Ca2TiO4 member of the Ruddlesden-Popper homologous series, (001) film at 0% biaxial strain, space group Pbca, the ideal Ruddlesden-Popper cell's axes a ≤ b, single domain at 0 K and fixed strain | r²SCAN+rVV10 with PBEsol's Born charges and ε∞ (remark: this method missed its lab check) | mean static relative permittivity: 54.2 | static relative permittivity along the film normal: 18.1 | static ε_r (E ∥ a): 72.2 | static κ along the b axis: 72.2 | static permittivity ε_c: 18.1
perovskite SrTiO3 with 1 Y for Ti and 1 Nb for Ti in 8 formula units, lowest arrangement found, stress-free, space group P1, pseudocubic axes a ≤ b ≤ c, single domain at 0 K and fixed strain | r²SCAN+rVV10 with PBEsol's Born charges and ε∞ (remark: this method missed its lab check; the cell is polar, so this may be a frozen ferroelectric's response; omits the quantum motion that keeps real SrTiO3 non-polar) | mean static relative permittivity: 58.2 | static ε_r (E ∥ a): 48.1 | static κ along the b axis: 64.5 | static permittivity ε_c: 62.1
polar Pca2₁ ZrO2 containing B on 6.25% of cation sites together with compensating O-site vacancies on 1.56% of O sites, unstressed, disorder represented by a single Zr30B2O63 quasirandom cell | DFT (LDA) | one third of the trace of the static dielectric tensor at fixed strain: 23.4 | clamped static relative permittivity along a (long axis): 20.4 | ε_22(0), electronic plus ionic, at fixed strain: 24.0 | κ along the polar axis c (static, fixed strain): 25.9
rutile TiO2 supercell (12 formula units) containing 1 oxygen vacancy and 2 Ga substituting for Ti, lowest arrangement found, stress-free, space group Pmm2, the ideal rutile cell's axes a ≤ b, single domain at 0 K and fixed strain | r²SCAN+rVV10 with PBEsol's Born charges and ε∞ (remark: this method missed its lab check; a very soft mode makes the permittivity uncertain along one axis; functionals disagree over twofold along one direction; the cell is polar, so this may be a frozen ferroelectric's response; undoped rutile TiO2 comes out much too soft) | mean static relative permittivity: 226 | static ε_r (E ∥ a): 109 | static κ along the b axis: 109 | static permittivity ε_c: 462
SrZrO3 with the perovskite structure, film orientation (001), biaxial strain +3%, space group Pnma (No. 62), pseudocubic frame with a ≤ b, single domain, temperature 0 K, constant strain | DFT (LDA) (remark: not checked against measurements) | mean static relative permittivity: 52.1 | static relative permittivity along the film normal: 29.7 | static ε_r (E ∥ a): 63.2 | static κ along the b axis: 63.2 | static permittivity ε_c: 29.7
polar Pca2₁ ZrO2 containing Lu on 6.25% of cation sites together with compensating O-site vacancies on 1.56% of O sites, unstressed, disorder represented by a single Zr30Lu2O63 quasirandom cell | r²SCAN+rVV10 | one third of the trace of the static dielectric tensor at fixed strain: 24.9 | clamped static relative permittivity along a (long axis): 21.0 | ε_22(0), electronic plus ionic, at fixed strain: 26.1 | κ along the polar axis c (static, fixed strain): 27.5
O-deficient, Ca-doped monoclinic ZrO2 (P21/c), 3.12% of cation sites holding Ca and 1.56% of O sites empty for charge neutrality, on a (001) polar-phase template at -2% epitaxial strain, in its own energetically favored orientation, one Zr31CaO63 quasirandom configuration | r²SCAN+rVV10 (remark: not checked against measurements) | one third of the trace of the static dielectric tensor at fixed strain: 18.6 | ε_⊥ at constant strain (long axis ∥ film normal, twofold axis in the film plane): 16.0 | average high-frequency dielectric constant ε_∞: 4.85 | lowest principal low-frequency permittivity at constant strain, electronic plus ionic: 15.7 | intermediate principal value of the clamped static dielectric tensor: 19.6 | highest principal static k value at fixed strain: 20.5
tetragonal (P42/nmc) Hf0.5Zr0.5O2 with Y on 12.5% of the cation sites and compensating vacancies on 3.12% of the O sites, clamped to the polar phase's (111) plane at +2% biaxial strain, in its own lowest orientation, one quasi-random Hf14Zr14Y4O62 cell | r²SCAN+rVV10 (remark: this method missed its lab check; the tetragonal cell is distorted, and is tetragonal only on average) | one third of the trace of the static dielectric tensor at fixed strain: 29.2 | static ε_zz at fixed strain, z along the film normal and the fourfold axis at about 55° to z: 23.4 | lowest principal low-frequency permittivity at constant strain, electronic plus ionic: 21.8 | intermediate principal value of the clamped static dielectric tensor: 27.6 | highest principal static k value at fixed strain: 38.1
(K, Ta) co-doped Ruddlesden-Popper Sr3Ti2O7 (1 K on Sr sites and 1 Ta on Ti sites per 2 formula units), lowest arrangement found, stress-free, space group Amm2, the ideal Ruddlesden-Popper cell's axes a ≤ b, single domain at 0 K and fixed strain | r²SCAN+rVV10 with PBEsol's Born charges and ε∞ (remark: this method missed its lab check; the cell is polar, so this may be a frozen ferroelectric's response) | mean static relative permittivity: 89.6 | static ε_r (E ∥ a): 124 | static κ along the b axis: 124 | static permittivity ε_c: 21.0
tetragonal polymorph of HfO2 (P42/nmc) with 6.25% of its cation sites taken by Lu and 6.25% by Nb, unstressed, disorder represented by a single Hf28Lu2Nb2O64 quasirandom cell | DFT (LDA) (remark: the same calculation in r2SCAN+rVV10 missed its lab check; the cell is held, and may deform if free; functionals disagree widely) | one third of the trace of the static dielectric tensor at fixed strain: 46.9 | lowest principal low-frequency permittivity at constant strain, electronic plus ionic: 20.6 | intermediate principal value of the clamped static dielectric tensor: 52.9 | highest principal static k value at fixed strain: 67.1
polar Pca2₁ HfO2 containing Al on 12.5% of cation sites together with compensating O-site vacancies on 3.12% of O sites, (001) epitaxial film, +2% biaxial strain, alloy modeled by one Hf28Al4O62 SQS | r²SCAN+rVV10 (remark: not checked against measurements; a more distorted form of the stress-free polar phase is lower) | one third of the trace of the static dielectric tensor at fixed strain: 25.0 | film k value (static, out-of-plane, fixed strain): 28.0 | average high-frequency dielectric constant ε_∞: 4.47 | clamped static relative permittivity along a (long axis): 19.9 | ε_22(0), electronic plus ionic, at fixed strain: 27.0 | κ along the polar axis c (static, fixed strain): 28.0
polar Pca2₁ Hf0.5Zr0.5O2 containing Ga on 6.25% of cation sites together with compensating O-site vacancies on 1.56% of O sites, (111) epitaxial film, -1% biaxial strain, alloy modeled by one Hf15Zr15Ga2O63 SQS | DFT (LDA) (remark: not checked against measurements) | one third of the trace of the static dielectric tensor at fixed strain: 25.0 | film k value (static, out-of-plane, fixed strain): 26.6 | average high-frequency dielectric constant ε_∞: 5.27 | clamped static relative permittivity along a (long axis): 20.0 | ε_22(0), electronic plus ionic, at fixed strain: 25.2 | κ along the polar axis c (static, fixed strain): 29.8
polar orthorhombic (Pca21) ZrO2 with Y on 12.5% of the cation sites and W on 6.25% of the cation sites, stress-free, one quasi-random Zr26Y4W2O64 cell | r²SCAN+rVV10 | one third of the trace of the static dielectric tensor at fixed strain: 26.2 | clamped static relative permittivity along a (long axis): 21.5 | ε_22(0), electronic plus ionic, at fixed strain: 28.9 | κ along the polar axis c (static, fixed strain): 28.2
charge-compensated Y-doped tetragonal Hf0.5Zr0.5O2 (P42/nmc) with Y on 6.25% of cation sites and vacancies on 1.56% of O sites, on a (111) polar-phase template at 0% epitaxial strain, in its own energetically favored orientation, one Hf15Zr15Y2O63 quasirandom configuration | r²SCAN+rVV10 (remark: this method missed its lab check) | one third of the trace of the static dielectric tensor at fixed strain: 44.8 | static ε_zz at fixed strain, z along the film normal and the fourfold axis at about 55° to z: 44.9 | lowest principal low-frequency permittivity at constant strain, electronic plus ionic: 20.3 | intermediate principal value of the clamped static dielectric tensor: 52.1 | highest principal static k value at fixed strain: 62.0
polar orthorhombic ZrO2 (space group Pca2_1) with 6.25% of the cations replaced by Gd and 6.25% by Ta, unstressed, disorder represented by a single Zr28Gd2Ta2O64 quasirandom cell | r²SCAN+rVV10 | one third of the trace of the static dielectric tensor at fixed strain: 25.7 | clamped static relative permittivity along a (long axis): 21.9 | ε_22(0), electronic plus ionic, at fixed strain: 27.8 | κ along the polar axis c (static, fixed strain): 27.3
polar Pca2₁ ZrO2 containing Gd on 12.5% of cation sites together with compensating O-site vacancies on 3.12% of O sites, (001) epitaxial film, 0% biaxial strain, alloy modeled by one Zr28Gd4O62 SQS | r²SCAN+rVV10 (remark: not checked against measurements; a more distorted form of the stress-free polar phase is lower) | one third of the trace of the static dielectric tensor at fixed strain: 26.5 | film k value (static, out-of-plane, fixed strain): 32.7 | average high-frequency dielectric constant ε_∞: 4.88 | clamped static relative permittivity along a (long axis): 20.8 | ε_22(0), electronic plus ionic, at fixed strain: 26.1 | κ along the polar axis c (static, fixed strain): 32.7